Calculated properties

Q: What does r2SCAN with semicore states give for an O atom (bonded to 1 In and 2 Ga at 1.85 to 2.19 Å) in amorphous indium gallium zinc oxide with an atomic ratio of In:Ga:Zn = 1:2:1 (sample 5, generated by quenching, no defect introduced) (remark: such values missed their lab check; a learned potential made the glass)?
A: The quadrupole coupling C_Q of ¹⁷O is -3.68 MHz.

Task: estimate the r2SCAN result for an O atom (bonded to 3 In; 2.76 Å from the defect) at interstitial H (charge +1; as a hydroxyl; nearest metals In at 2.7 Å, In at 2.7 Å, In at 2.7 Å, In at 3.2 Å and In at 3.2 Å) in amorphous indium gallium zinc oxide with an atomic ratio of In:Ga:Zn = 10:1:1 (remark: such values missed their lab check; a learned potential made the glass; the structure isn't a minimum in HSE06).
Answer: quadrupole coupling C_Q of ¹⁷O 4.53 MHz and field-gradient asymmetry η 0.67

Task: estimate the r2SCAN result for an O atom (bonded to 1 Ga and 3 Zn; 3.13 Å from the defect) at an O vacancy holding two H (charge +2; as one H on metal and a hydroxyl; the missing O was bonded to 2 Ga and 1 Zn; nearest metals Ga at 1.7 Å, Ga at 1.9 Å, Zn at 2.3 Å, Zn at 2.7 Å and Ga at 3.4 Å) in amorphous oxide of Ga and Zn in the atomic ratio 1:1 (remark: such values missed their lab check; a learned potential made the glass).
Answer: quadrupole coupling C_Q of ¹⁷O 1.94 MHz and field-gradient asymmetry η 0.78

Q: What does HSE06 on r2SCAN geometries give for an O atom (bonded to 1 In and 2 Ga; 2.66 Å from the defect) at an O vacancy holding two H (charge 0; as two H on metals; the missing O was bonded to 2 In and 1 Ga; nearest metals Ga at 1.9 Å, Ga at 2.7 Å, In at 2.9 Å, Ga at 3.2 Å and In at 3.3 Å) in amorphous oxide of In and Ga in the atomic ratio 1:2 (remark: such values missed their lab check; a learned potential made the glass)?
A: The quadrupole coupling C_Q of ¹⁷O is 5.44 MHz.

Task: estimate the HSE06 on r2SCAN geometries result for an O atom (bonded to 3 Ga; 2.50 Å from the defect) at an O vacancy holding two H (charge +2; as one H on metal and a hydroxyl; the missing O was bonded to 3 Ga; nearest metals Ga at 1.8 Å, Ga at 2.1 Å, Ga at 2.1 Å, Ga at 3.1 Å and Ga at 3.6 Å) in amorphous oxide of In and Ga in the atomic ratio 1:5 (remark: such values missed their lab check; a learned potential made the glass).
Answer: quadrupole coupling C_Q of ¹⁷O 5.26 MHz

Q: What does HSE06 on r2SCAN geometries give for an O atom (bonded to 2 In and 2 Zn; 3.66 Å from the defect) at interstitial H (charge -1; as a hydroxyl; nearest metals Zn at 2.4 Å, Zn at 2.5 Å, In at 2.7 Å, In at 2.9 Å and In at 3.0 Å) in amorphous In-Ga-Zn oxide (In:Ga:Zn = 2:1:2) (remark: such values missed their lab check; a learned potential made the glass; it may ionize in a larger cell; metals trap two of the electrons, and in HSE06 such forms are almost never as stable as charge +1; includes a lasting rearrangement of the glass)?
A: The quadrupole coupling C_Q of ¹⁷O is 2.64 MHz.

Task: estimate the LAK on r2SCAN geometries result for an O atom (neighbours Ga at 1.82 Å (which has 4 O), Zn at 1.92 Å (4 O), Zn at 1.94 Å (5 O); 2.74 Å from the defect) at interstitial H (charge -1; as H on metal; nearest metals Ga at 1.6 Å, Ga at 2.7 Å, Zn at 2.8 Å, Zn at 3.0 Å and Ga at 3.0 Å) in amorphous oxide of Ga and Zn in the atomic ratio 2:1 (remark: such values missed their lab check; a learned potential made the glass; usually not the lowest form at this charge; includes a lasting rearrangement of the glass).
Answer: quadrupole coupling C_Q of ¹⁷O 3.66 MHz and field-gradient asymmetry η 0.60

Q: What does r2SCAN with semicore states give for an O atom (bonded to 1 In, 2 Ga and 1 Zn at 1.93 to 2.38 Å) in amorphous indium gallium zinc oxide with an atomic ratio of In:Ga:Zn = 3:2:1 (sample 4, generated by quenching, no defect introduced) (remark: such values missed their lab check; a learned potential made the glass)?
A: The quadrupole coupling C_Q of ¹⁷O is -1.22 MHz.

Q: What does HSE06 on r2SCAN geometries give for an O atom (bonded to 4 In; 3.41 Å from the defect) at an O vacancy holding two H (charge 0; as two H on metals; the missing O was bonded to 1 In and 2 Zn; nearest metals Zn at 2.0 Å, In at 2.1 Å, Zn at 2.3 Å, In at 3.4 Å and In at 3.4 Å) in amorphous oxide of In and Zn in the atomic ratio 2:1 (remark: such values missed their lab check; a learned potential made the glass; the sign means little, as η is near 1)?
A: The quadrupole coupling C_Q of ¹⁷O is -2.63 MHz.

Task: estimate the r2SCAN result for an O atom (bonded to 1 Ga and 3 Zn; 3.43 Å from the defect) at an O vacancy with one H 4.2 Å away (charge -1; as H on metal; the missing O was bonded to 4 Zn; the metals nearest to the vacant site are Zn at 1.5 Å, Zn at 1.7 Å, In at 2.1 Å, Zn at 2.7 Å and Zn at 3.3 Å) in amorphous In-Ga-Zn oxide (In:Ga:Zn = 1:1:4) (remark: such values missed their lab check; a learned potential made the glass; it may ionize in a larger cell; metals trap two of the electrons, and in HSE06 such forms are almost never as stable as charge +1).
Answer: quadrupole coupling C_Q of ¹⁷O -2.21 MHz and field-gradient asymmetry η 0.56

Task: estimate the LAK on r2SCAN geometries result for an O atom (bonded to 3 In at 2.02 to 2.18 Å) in amorphous indium gallium zinc oxide with an atomic ratio of In:Ga:Zn = 2:3:1 (sample 4, generated by quenching, no defect introduced) (remark: such values missed their lab check; a learned potential made the glass).
Answer: quadrupole coupling C_Q of ¹⁷O 5.53 MHz

Task: estimate the LAK on r2SCAN geometries result for an O atom (neighbours Ga at 1.79 Å (which has 4 O), In at 2.06 Å (4 O), Zn at 2.08 Å (5 O); 3.28 Å from the defect) at an O vacancy holding one H (charge -1; as H on metal; the missing O was bonded to 3 In and 1 Ga; nearest metals Ga at 1.6 Å, In at 1.8 Å, In at 2.3 Å, In at 2.7 Å and In at 3.4 Å) in amorphous indium gallium zinc oxide with an atomic ratio of In:Ga:Zn = 3:1:1 (remark: such values missed their lab check; a learned potential made the glass; metals trap two of the electrons, and in HSE06 such forms are almost never as stable as charge +1).
Answer: quadrupole coupling C_Q of ¹⁷O 4.67 MHz and field-gradient asymmetry η 0.66

Task: estimate the LAK on r2SCAN geometries result for an O atom (bonded to 1 In and 2 Ga at 1.87 to 2.17 Å) in amorphous oxide of In and Ga in the atomic ratio 1:1 (sample 7, generated by quenching, no defect introduced) (remark: such values missed their lab check; a learned potential made the glass).
Answer: quadrupole coupling C_Q of ¹⁷O -3.82 MHz

Q: What does LAK on r2SCAN geometries give for an O atom (bonded to 1 Ga and 2 Zn; 2.88 Å from the defect) at interstitial H (charge -1; as H on metal; nearest metals Zn at 1.6 Å, Zn at 1.7 Å, Ga at 2.5 Å, Zn at 2.9 Å and Zn at 2.9 Å) in amorphous oxide of Ga and Zn in the atomic ratio 1:2 (remark: such values missed their lab check; a learned potential made the glass; usually not the lowest form at this charge; includes a lasting rearrangement of the glass)?
A: The quadrupole coupling C_Q of ¹⁷O is 4.30 MHz.

Q: What does r2SCAN give for an O atom (bonded to 4 Ga; to 3 Ga without the defect; 3.95 Å from the defect) at an O vacancy holding one H (charge -1; as H on metal; the missing O was bonded to 3 Ga; nearest metals Ga at 1.9 Å, Ga at 2.0 Å, Ga at 2.5 Å, Ga at 2.9 Å and Zn at 3.0 Å) in amorphous oxide of Ga and Zn in the atomic ratio 5:1 (remark: such values missed their lab check; a learned potential made the glass; metals trap two of the electrons; includes a lasting rearrangement of the glass; the sign means little, as η is near 1)?
A: The quadrupole coupling C_Q of ¹⁷O is -2.66 MHz and the field-gradient asymmetry η is 0.99.

Q: What does LAK on r2SCAN geometries give for an O atom (bonded to 4 Zn at 1.92 to 1.98 Å) in amorphous oxide of In and Zn in the atomic ratio 1:5 (sample 6, generated by quenching, no defect introduced) (remark: such values missed their lab check; a learned potential made the glass; the sign means little, as η is near 1)?
A: The quadrupole coupling C_Q of ¹⁷O is -2.12 MHz.

Q: What does LAK on r2SCAN geometries give for an O atom (bonded to 3 In at 2.02 to 2.12 Å) in amorphous oxide of In and Zn in the atomic ratio 5:1 (sample 7, generated by quenching, no defect introduced) (remark: such values missed their lab check; a learned potential made the glass)?
A: The quadrupole coupling C_Q of ¹⁷O is 4.11 MHz.

Task: estimate the LAK on r2SCAN geometries result for an O atom (bonded to 2 In and 1 Ga; 3.37 Å from the defect) at interstitial H (charge -1; as H on metal; nearest metals In at 1.8 Å, In at 2.0 Å, Ga at 2.9 Å, In at 3.1 Å and In at 3.3 Å) in amorphous In-Ga oxide (In:Ga = 3:1) (remark: such values missed their lab check; a learned potential made the glass; usually not the lowest form at this charge).
Answer: quadrupole coupling C_Q of ¹⁷O 5.38 MHz

Task: estimate the r2SCAN with semicore states result for an O atom (bonded to 2 In and 1 Ga at 1.82 to 2.19 Å) in amorphous oxide of In and Ga in the atomic ratio 2:1 (sample 4, generated by quenching, no defect introduced) (remark: such values missed their lab check; a learned potential made the glass).
Answer: quadrupole coupling C_Q of ¹⁷O 5.27 MHz

Task: estimate the LAK on r2SCAN geometries result for an O atom (bonded to 1 In, 1 Ga and 1 Zn; 3.24 Å from the defect) at an O vacancy with one H 2.5 Å away (charge -1; as H on metal; the missing O was bonded to 1 Ga and 2 Zn; the metals nearest to the vacant site are Zn at 1.3 Å, Ga at 1.7 Å, Ga at 2.8 Å, Zn at 2.9 Å and Zn at 3.4 Å) in amorphous indium gallium zinc oxide with an atomic ratio of In:Ga:Zn = 1:3:6 (remark: such values missed their lab check; a learned potential made the glass; metals trap two of the electrons, and in HSE06 such forms are almost never as stable as charge +1).
Answer: quadrupole coupling C_Q of ¹⁷O 4.15 MHz

Q: What does r2SCAN give for an O atom (bonded to 4 Zn; 3.71 Å from the defect) at an O vacancy (charge +2; the missing O was bonded to 1 Ga and 3 Zn; nearest metals Ga at 2.0 Å, Zn at 2.1 Å, Zn at 2.6 Å, Zn at 2.7 Å and Ga at 3.2 Å) in amorphous Ga-Zn oxide (Ga:Zn = 1:5) (remark: such values missed their lab check; a learned potential made the glass)?
A: The quadrupole coupling C_Q of ¹⁷O is 2.58 MHz and the field-gradient asymmetry η is 0.27.

Q: What does r2SCAN give for an O atom (neighbours In at 2.09 Å (which has 6 O), In at 2.12 Å (3 O), In at 2.17 Å (6 O); 3.52 Å from the defect) at an O vacancy with one H 2.7 Å away (charge -1; as H on metal; the missing O was bonded to 2 In and 2 Zn; the metals nearest to the vacant site are In at 1.7 Å, Zn at 1.9 Å, In at 2.0 Å, Zn at 2.7 Å and Ga at 3.6 Å) in amorphous indium gallium zinc oxide with an atomic ratio of In:Ga:Zn = 5:1:6 (remark: such values missed their lab check; a learned potential made the glass; it may ionize in a larger cell; metals trap two of the electrons, and in HSE06 such forms are almost never as stable as charge +1)?
A: The quadrupole coupling C_Q of ¹⁷O is 4.42 MHz and the field-gradient asymmetry η is 0.26.

Q: What does LAK on r2SCAN geometries give for an O atom (bonded to 3 Ga at 1.82 to 1.94 Å) in amorphous In-Ga-Zn oxide (In:Ga:Zn = 1:4:1) (defect-free, quenched sample 5) (remark: such values missed their lab check; a learned potential made the glass)?
A: The quadrupole coupling C_Q of ¹⁷O is 6.25 MHz.

Q: What does HSE06 on r2SCAN geometries give for an O atom (bonded to 1 In and 2 Ga; 3.02 Å from the defect) at an O vacancy (charge 0; the missing O was bonded to 3 In and 1 Zn; nearest metals In at 1.8 Å, Zn at 2.1 Å, In at 2.3 Å, In at 2.3 Å and Ga at 3.3 Å) in amorphous In-Ga-Zn oxide (In:Ga:Zn = 2:1:1) (remark: such values missed their lab check; a learned potential made the glass; the sign means little, as η is near 1)?
A: The quadrupole coupling C_Q of ¹⁷O is -5.13 MHz.